Calculated properties

At the ωB97X-D3(BJ) level, the reactant complex of the gas-phase insertion MoBr4 + SiH2 → Mo(SiH2Br)Br3 (triplet) shows a Mo–Br distance (bond broken in the reaction) of 2.46 Å, a MBO(Mo–Br) for the bond broken during the reaction of 0.80, a Mo–Si distance (bond formed in the reaction) of 3.04 Å, a Mayer bond order of the Mo–Si bond formed in the reaction of 0.29, a Si–Br distance (bond formed in the reaction) of 2.48 Å and a Mayer bond order of the Si–Br bond formed in the reaction of 0.62.

According to ωB97X-D3(BJ), the product adduct in the gas-phase ligand-exchange reaction of MoO2Br2 with In(CH3)3 to give MoO2(CH3)Br and In(CH3)2Br (total electron spin 0) has a Mo–Br distance (bond broken in the reaction) of 2.84 Å, a MBO(Mo–Br) for the bond broken during the reaction of 0.54, an In–C distance (bond broken in the reaction) of 4.39 Å, a MBO(In–C) for the bond broken during the reaction of 0.00, a Mo–C distance (bond formed in the reaction) of 2.11 Å and a Mayer bond order of the Mo–C bond formed in the reaction of 1.11.

According to ωB97X-D3(BJ), the transition state for gas-phase ligand exchange between MoH(O)2Br and SiH4 to give MoH2(O)2 and SiH3Br (reaction path with 2S+1 = 1) has a distance between the Mo and Br atoms of the bond being broken of 2.55 Å, a bond order (Mayer) of the Mo–Br bond undergoing cleavage of 0.63, a distance between the Si and H atoms of the bond being broken of 1.72 Å, a bond order (Mayer) of the Si–H bond undergoing cleavage of 0.39, a Mo-H distance (forming bond) of 1.79 Å and a Mayer bond order of the forming Mo-H bond of 0.53.